DFT results

crystal, space group, case, theory, result
Ti₂Ta₂VC₅, I4/mmm, -, r²SCAN, ρ_calc 9.09 g/cm³; total DOS at the Fermi energy 0.31 per eV per atom
Cs₂InBSe₆, P1, -, r²SCAN+rVV10, formation enthalpy -0.8 eV per atom
SbAs3Te6, Pm, -, HSE, calculated E_g (direct) 0.50 eV
AgAsTeO6, R3, -, r²SCAN, formation enthalpy -1.0 eV per atom
La3Sn3Ge2, Cmcm, -, r²SCAN, ρ_calc 6.99 g/cm³; atomisation energy per atom 4.42 eV per atom; total DOS at the Fermi energy 0.657 per eV per atom
silver selenide (Ag₂Se), Cmcm, -, r²SCAN+D4, magnetic moment 0.0 μB/atom
GdBiCr₂O₆, Pmc2₁, -, r²SCAN, G-modulus 94 GPa; Young's modulus 243 GPa
Na₂CdF₄, I4̄2d, -, r²SCAN, formation enthalpy -2.7 eV per atom
Cs₂ReSe₄, Pnma, -, r²SCAN+rVV10, magnetic moment 0.1 μB/atom
KLaTi₂O₆, I4̄2m, -, HSE, V/N 12 A^3/atom
Rb2V3O8, P4bm, -, r²SCAN+U, formation enthalpy -2.5 eV per atom
BiIr2SbS2, P21, -, r²SCAN with spin-orbit coupling, r²SCAN band gap including spin–orbit coupling 0.82 eV
KMnWF₆, R3, -, r²SCAN with spin-orbit coupling in second variation, orbital moment m_L of the most magnetic atom calculated with r²SCAN 0.007 Bohr magnetons
Ca₃BN₃, Cmcm, -, r²SCAN, formation enthalpy -1.1 eV per atom
Nd2MgO2Se2, P42/nmc, -, GGA-PBE, formation enthalpy -2.5 eV per atom
KNbS₂, P6₃/mmc, -, r²SCAN+rVV10, ρ_calc 4.11 g/cm³; energy relative to competing phases -25 meV/atom; atomisation energy per atom 4.89 eV per atom
MnTcO₃, R3c, -, r²SCAN+U, V/N 11 A^3/atom
FeO(OH)₂, P1, -, r²SCAN+U, V/N 8 A^3/atom
LiMoO2, R-3m, transition: Néel, r²SCAN linear response, Curie-Weiss temperature from linear response -2173 K
LiGd₂MoO₆, C2/m, -, r²SCAN, V/N 13 A^3/atom
CsCdAuS₂, Cmme, -, HSEsol, magnetic moment 0.0 μB/atom
Si₃H₇O₂(OH), P1, -, r²SCAN+D4, formation enthalpy -0.9 eV per atom
LiTaWO₆, P312, -, r²SCAN, ρ_calc 7.19 g/cm³; energy relative to competing phases 119 meV/atom; atomisation energy per atom 6.39 eV per atom
PbReO₃, Pm3̄m, -, "r²SCAN linear response, Monte Carlo", AFM transition temperature T_N from linear-response J_ij 985 K